| Compound | Symmetry | Theory | Result |
|---|---|---|---|
| Bi2Se2IBr | P3m1 | r2SCAN+rVV10 | DOS effective mass md* of the conduction band 0.71 m_e; 300 K effective density of conduction-band states NC 1.5e+19 cm⁻³; splitting between the lowest and second-lowest conduction bands 0.55 eV; effective mass of a hole (m*h) 1.7 m_e; effective hole mass for density of states calculations 5.4 m_e; NV (300 K) 3.1e+20 cm⁻³ |
| Rb2YAcSe4 | P2/m | r2SCAN+rVV10 | DOS effective mass md* of the conduction band 0.86 m_e; 300 K effective density of conduction-band states NC 2e+19 cm⁻³; splitting between the lowest and second-lowest conduction bands 0.06 eV; effective mass of a hole (m*h) 0.95 m_e; effective hole mass for density of states calculations 1.3 m_e; NV (300 K) 3.6e+19 cm⁻³ |
| CoMg30O32Y | P4/mmm, No. 123 | r2SCAN+U | DOS effective mass md* of the conduction band 0.30 m_e; 300 K effective density of conduction-band states NC 4e+18 cm⁻³; energy separation to the next conduction band of the same spin 1.29 eV; opposite-spin CB edge relative to the overall CB minimum 0.02 eV; effective hole mass for density of states calculations 24 m_e; NV (300 K) 3e+21 cm⁻³ |
| Mg2GeO4 | Fd-3m | r2SCAN meta-GGA | DOS effective mass md* of the conduction band 0.35 m_e; 300 K effective density of conduction-band states NC 5.3e+18 cm⁻³; splitting between the lowest and second-lowest conduction bands 1.45 eV; effective mass of a hole (m*h) 2.5 m_e; effective hole mass for density of states calculations 8.1 m_e; NV (300 K) 5.8e+20 cm⁻³ |
| CuF6Fr2Tl | Fm-3m, No. 225 | r2SCAN meta-GGA | DOS effective mass md* of the conduction band 19 m_e; 300 K effective density of conduction-band states NC 2.1e+21 cm⁻³; energy separation to the next conduction band of the same spin 0.00 eV; effective mass of a hole (m*h) 0.64 m_e; effective hole mass for density of states calculations 1.4 m_e; NV (300 K) 4e+19 cm⁻³ |
| BeLa3S7Sb | P6_3, No. 173 | r2SCAN meta-GGA | DOS effective mass md* of the conduction band 2.6 m_e; 300 K effective density of conduction-band states NC 1e+20 cm⁻³; splitting between the lowest and second-lowest conduction bands 0.31 eV; effective mass of a hole (m*h) 1.8 m_e; effective hole mass for density of states calculations 3.1 m_e; NV (300 K) 1.4e+20 cm⁻³ |
| ClLa4O8P | Pmn2_1, No. 31 | r2SCAN meta-GGA | DOS effective mass md* of the conduction band 1.4 m_e; 300 K effective density of conduction-band states NC 4e+19 cm⁻³; splitting between the lowest and second-lowest conduction bands 0.12 eV; effective mass of a hole (m*h) 2.7 m_e; effective hole mass for density of states calculations 2.9 m_e; NV (300 K) 1.2e+20 cm⁻³ |
| CsErI6Sn | P312, No. 149 | r2SCAN+rVV10 | DOS effective mass md* of the conduction band 2.6 m_e; 300 K effective density of conduction-band states NC 1.1e+20 cm⁻³; splitting between the lowest and second-lowest conduction bands 0.18 eV; effective mass of a hole (m*h) 4.5 m_e; effective hole mass for density of states calculations 4.7 m_e; NV (300 K) 2.6e+20 cm⁻³ |